At the HSE06@PBE level, Cs2GeF6 (space group Fm-3m) shows a calculated VBM–CBM gap of 8.69 eV.